Computed values

Pd1 Zr5 (No. 65) / r2SCAN / states at the Fermi level per eV per atom of its element (Zr 4d) 1.10 / states at the Fermi level per eV per atom of its element (Pd 4d) 0.26
Al12 Ru4 U3 (No. 194) / r2SCAN / states at the Fermi level per eV per atom of its element (U 6d) 0.45 / states at the Fermi level per eV per atom of its element (U 5f) 1.26 / states at the Fermi level per eV per atom of its element (Ru 4d) 0.34 / states at the Fermi level per eV per atom of its element (Al 3p) 0.16
Au4 Mg1 Y1 (No. 12) / r2SCAN / states at the Fermi level per eV per atom of its element (Y 4d) 0.73 / states at the Fermi level per eV per atom of its element (Au 5d) 0.047
Sb3 Zn1 Zr2 (No. 115) / r2SCAN / states at the Fermi level per eV per atom of its element (Zr 4d) 0.89 / states at the Fermi level per eV per atom of its element (Zn 3d) 0.013 / states at the Fermi level per eV per atom of its element (Sb 5s) 0.007 / states at the Fermi level per eV per atom of its element (Sb 5p) 0.20
MgZr2Au (P4mm) / r2SCAN / states at the Fermi level per eV per atom of its element (Zr 4d) 0.51 / states at the Fermi level per eV per atom of its element (Au 5d) 0.049
Ir1 Ni1 Y6 (No. 26) / r2SCAN / states at the Fermi level per eV per atom of its element (Y 4d) 1.02 / states at the Fermi level per eV per atom of its element (Ni 3d) 0.36 / states at the Fermi level per eV per atom of its element (Ir 5d) 0.25
Nd2Fe12P7 (P-6) / r2SCAN / states at the Fermi level per eV per atom of its element (Nd 5d) 0.33 / states at the Fermi level per eV per atom of its element (Fe 3d) 0.69 / states at the Fermi level per eV per atom of its element (P 3p) 0.13
Au1 Pd1 Zr2 (No. 26) / r2SCAN / states at the Fermi level per eV per atom of its element (Zr 4d) 1.27 / states at the Fermi level per eV per atom of its element (Pd 4d) 0.23 / states at the Fermi level per eV per atom of its element (Au 5d) 0.14
Y8C4O3 (C2/m) / r2SCAN / states at the Fermi level per eV per atom of its element (Y 4d) 0.24 / states at the Fermi level per eV per atom of its element (C 2p) 0.16 / states at the Fermi level per eV per atom of its element (O 2p) 0.009
LaCuAl11 (C2/m) / r2SCAN / states at the Fermi level per eV per atom of its element (La 5d) 0.69 / states at the Fermi level per eV per atom of its element (La 4f) 0.16 / states at the Fermi level per eV per atom of its element (Cu 3d) 0.12 / states at the Fermi level per eV per atom of its element (Al 3p) 0.26
As1 Ge1 N2 V4 (No. 187) / r2SCAN / states at the Fermi level per eV per atom of its element (V 3d) 1.05 / states at the Fermi level per eV per atom of its element (Ge 4s) 0.011 / states at the Fermi level per eV per atom of its element (Ge 4p) 0.16 / states at the Fermi level per eV per atom of its element (As 4s) 0.011 / states at the Fermi level per eV per atom of its element (As 4p) 0.15 / states at the Fermi level per eV per atom of its element (N 2p) 0.11
Mg1 Ti2 V1 (No. 123) / r2SCAN / states at the Fermi level per eV per atom of its element (Ti 3d) 0.72 / states at the Fermi level per eV per atom of its element (V 3d) 0.56
Ca1 Ga3 Mn1 (No. 119) / r2SCAN / states at the Fermi level per eV per atom of its element (Ca 3d) 0.18 / states at the Fermi level per eV per atom of its element (Mn 3d) 0.43 / states at the Fermi level per eV per atom of its element (Ga 4s) 0.033 / states at the Fermi level per eV per atom of its element (Ga 4p) 0.19
Hf2 N6 Y1 Zr3 (No. 12) / r2SCAN / states at the Fermi level per eV per atom of its element (Y 4d) 0.29 / states at the Fermi level per eV per atom of its element (Hf 5d) 0.36 / states at the Fermi level per eV per atom of its element (Zr 4d) 0.61 / states at the Fermi level per eV per atom of its element (N 2p) 0.099
NbRhIrPt (Pmmm) / r2SCAN / states at the Fermi level per eV per atom of its element (Nb 4d) 0.29 / states at the Fermi level per eV per atom of its element (Rh 4d) 0.88 / states at the Fermi level per eV per atom of its element (Ir 5d) 0.73 / states at the Fermi level per eV per atom of its element (Pt 5d) 0.55
Ir3 Si5 Y2 (No. 72) / r2SCAN / states at the Fermi level per eV per atom of its element (Y 4d) 0.41 / states at the Fermi level per eV per atom of its element (Ir 5d) 0.30 / states at the Fermi level per eV per atom of its element (Si 3p) 0.22